Task: estimate the DFT (LDA) result for the polar Pca2₁ phase of ZrO₂ with 6.25 cat.% Lu and 6.25 cat.% Ta (unstressed, one Zr₂₈Lu₂Ta₂O₆₄ SQS, uniform polarization inversion, SA-type oxygen displacement across the cation planes, Pbcm structure on the path) (remark: the same calculation in r2SCAN+rVV10 missed its lab check; real films switch at far lower fields).
Answer: homogeneous-switching coercive field from the path's steepest slope, forward 14.9 MV/cm and ideal coercive field from the steepest point of the switching energy profile, backward 15.1 MV/cm

Task: estimate the DFT (r2SCAN) result for ZrO₂:Ge (polar orthorhombic, Pca2_1) with Ge on 6.25% of cation sites and 1.56% of O sites vacant, the vacancies uncompensated (no applied stress, Zr₃₀Ge₂O₆₃ quasirandom supercell (one configuration), homogeneous reversal via polar-spacer layer interchange) (remark: the same calculation in r2SCAN+rVV10 missed its lab check; real films switch at far lower fields).
Answer: homogeneous-switching coercive field from the path's steepest slope, forward 14.0 MV/cm and ideal coercive field from the steepest point of the switching energy profile, backward 4.6 MV/cm

Q: What does DFT (LDA) give for calcium-doped ZrO₂ in the polar Pca2_1 phase, Ca on 3.12% of cation sites with compensating V_O on 1.56% of O sites (film orientation (001), biaxial strain -1%, one Zr₃₁CaO₆₃ SQS, switching path: uniform, polar ↔ spacer layer swap) (remark: the same calculation in r2SCAN+rVV10 missed its lab check; real films switch at far lower fields)?
A: The homogeneous-switching coercive field from the path's steepest slope, forward is 9.2 MV/cm and the ideal coercive field from the steepest point of the switching energy profile, backward is 6.2 MV/cm.

Task: estimate the DFT (r2SCAN) result for wurtzite Al₀.₇₅Sc₀.₂₅N doped with 50% Ga on the cation sites (zero stress, single Ga₂₄Sc₁₂Al₁₂N₄₈ SQS, homogeneous polarization switching via the nonpolar h-BN-like phase) (remark: the same calculation in r2SCAN+rVV10 missed its lab check; real films switch at far lower fields).
Answer: homogeneous-switching coercive field from the path's steepest slope, forward 25.8 MV/cm and ideal coercive field from the steepest point of the switching energy profile, backward 25.5 MV/cm

Q: What does DFT (LDA) give for polar orthorhombic (Pca21) HfO2 with Sn on 25% of the cation sites (stress-free, one quasi-random Hf24Sn8O64 cell, uniform polarization reversal with oxygen crossing the cation planes, through Pbcm) (remark: the same calculation in r2SCAN+rVV10 missed its lab check; real films switch at far lower fields)?
A: The homogeneous-switching coercive field from the path's steepest slope, forward is 17.5 MV/cm and the ideal coercive field from the steepest point of the switching energy profile, backward is 17.4 MV/cm.

Task: estimate the DFT (r2SCAN) result for wurtzite Ga₀.₇₅Sc₀.₂₅N doped with 8.33% Gd on the cation sites (zero stress, single Ga₃₂Sc₁₂Gd₄N₄₈ SQS, homogeneous polarization switching via the nonpolar h-BN-like phase) (remark: the same calculation in r2SCAN+rVV10 missed its lab check; real films switch at far lower fields).
Answer: homogeneous-switching coercive field from the path's steepest slope, forward 22.9 MV/cm and ideal coercive field from the steepest point of the switching energy profile, backward 22.4 MV/cm

Task: estimate the DFT (PBEsol) result for ZrO₂:Si (polar orthorhombic, Pca2_1) with Si on 3.12% of cation sites and 3.12% of O sites vacant, the vacancies uncompensated (unstressed, one Zr₃₁SiO₆₂ SQS, uniform polarization inversion, SA-type oxygen displacement across the cation planes, Pbcm structure on the path) (remark: the same calculation in r2SCAN+rVV10 missed its lab check; real films switch at far lower fields).
Answer: homogeneous-switching coercive field from the path's steepest slope, forward 14.7 MV/cm and ideal coercive field from the steepest point of the switching energy profile, backward 14.1 MV/cm

Q: What does r²SCAN+rVV10 give for HfO₂ in the polar orthorhombic Pca2_1 structure with Ta replacing 12.5% of the cations and 3.12% of the cation sites left empty for charge compensation (unstressed, one Hf₂₇Ta₄O₆₄ SQS, uniform polarization inversion, SA-type oxygen displacement across the cation planes, Pbcm structure on the path) (remark: this method missed its lab check; real films switch at far lower fields)?
A: The homogeneous-switching coercive field from the path's steepest slope, forward is 19.8 MV/cm and the ideal coercive field from the steepest point of the switching energy profile, backward is 21.8 MV/cm.

Q: What does DFT (PBEsol) give for silicon-doped HfO₂ in the polar Pca2_1 phase, Si on 3.12% of cation sites (no applied stress, Hf₃₁SiO₆₄ quasirandom supercell (one configuration), homogeneous reversal via polar-spacer layer interchange) (remark: the same calculation in r2SCAN+rVV10 missed its lab check; another path to the same state is lower; real films switch at far lower fields)?
A: The homogeneous-switching coercive field from the path's steepest slope, forward is 13.0 MV/cm and the ideal coercive field from the steepest point of the switching energy profile, backward is 13.0 MV/cm.

Q: What does DFT (PBEsol) give for titanium-doped HfO₂ in the polar Pca2_1 phase, Ti on 6.25% of cation sites (film orientation (001), biaxial strain -2%, one Hf₃₀Ti₂O₆₄ SQS, switching path: uniform, polar ↔ spacer layer swap) (remark: the same calculation in r2SCAN+rVV10 missed its lab check; real films switch at far lower fields)?
A: The homogeneous-switching coercive field from the path's steepest slope, forward is 19.7 MV/cm and the ideal coercive field from the steepest point of the switching energy profile, backward is 19.6 MV/cm.

Task: estimate the DFT (PBEsol) result for polar orthorhombic (Pca21) Hf0.5Zr0.5O2 with Gd on 12.5% of the cation sites and Nb on 12.5% of the cation sites (stress-free, one quasi-random Hf12Zr12Gd4Nb4O64 cell, uniform polarization reversal through the tetragonal structure) (remark: the same calculation in r2SCAN+rVV10 missed its lab check; real films switch at far lower fields).
Answer: homogeneous-switching coercive field from the path's steepest slope, forward 7.5 MV/cm and ideal coercive field from the steepest point of the switching energy profile, backward 9.2 MV/cm

Task: estimate the DFT (LDA) result for the polar Pca2₁ phase of ZrO₂ with 12.5 cat.% Sc and 12.5 cat.% Ta (σ = 0, Zr₂₄Sc₄Ta₄O₆₄ SQS (one configuration), homogeneous P reversal through P4_2/nmc) (remark: the same calculation in r2SCAN+rVV10 missed its lab check; real films switch at far lower fields).
Answer: homogeneous-switching coercive field from the path's steepest slope, forward 12.0 MV/cm and ideal coercive field from the steepest point of the switching energy profile, backward 13.8 MV/cm

Task: estimate the r²SCAN+rVV10 result for cobalt-doped HfO₂ in the polar Pca2_1 phase, Co on 6.25% of cation sites with compensating V_O on 3.12% of O sites (no applied stress, Hf₃₀Co₂O₆₂ quasirandom supercell (one configuration), homogeneous reversal via polar-spacer layer interchange) (remark: this method missed its lab check; real films switch at far lower fields).
Answer: homogeneous-switching coercive field from the path's steepest slope, forward 13.6 MV/cm and ideal coercive field from the steepest point of the switching energy profile, backward 9.5 MV/cm

Task: estimate the r²SCAN+rVV10 result for wurtzite AlN doped with 16.7% Dy on the cation sites (zero stress, single Al₄₀Dy₈N₄₈ SQS, homogeneous polarization switching via the nonpolar h-BN-like phase) (remark: this method missed its lab check; real films switch at far lower fields).
Answer: homogeneous-switching coercive field from the path's steepest slope, forward 28.5 MV/cm and ideal coercive field from the steepest point of the switching energy profile, backward 28.1 MV/cm

Task: estimate the r²SCAN+rVV10 result for polar orthorhombic (Pca21) HfO2 with Mg on 3.12% of the cation sites and compensating vacancies on 1.56% of the O sites ((111) film at -2% biaxial strain, one quasi-random Hf31MgO63 cell, uniform polarization reversal with oxygen crossing the cation planes, through Pbcm) (remark: this method missed its lab check; real films switch at far lower fields).
Answer: homogeneous-switching coercive field from the path's steepest slope, forward 16.5 MV/cm and ideal coercive field from the steepest point of the switching energy profile, backward 17.1 MV/cm

Q: What does r²SCAN+rVV10 give for neodymium-doped ZrO₂ in the polar Pca2_1 phase, Nd on 6.25% of cation sites with compensating V_O on 1.56% of O sites (unstressed, one Zr₃₀Nd₂O₆₃ SQS, uniform polarization inversion, SA-type oxygen displacement across the cation planes, Pbcm structure on the path) (remark: this method missed its lab check; real films switch at far lower fields)?
A: The homogeneous-switching coercive field from the path's steepest slope, forward is 14.5 MV/cm and the ideal coercive field from the steepest point of the switching energy profile, backward is 13.8 MV/cm.